{"formula": "La3 Li1 Mn1 Sb4", "sg": "I2_12_12_1, No. 24", "xc": "DFT-r2SCAN", "mass density [g/cm^3]": 6.22, "formation energy ΔEcp relative to the most competing phases [meV atom⁻¹]": 166, "cohesive energy of the solid [eV atom⁻¹]": 4.00}